DFT results

We ran HSE on Au2GaPtSc4 (R-3m) (on the lattice of Sc4PtCu2Ga) and found that its calculated VBM–CBM gap is 0.00 eV.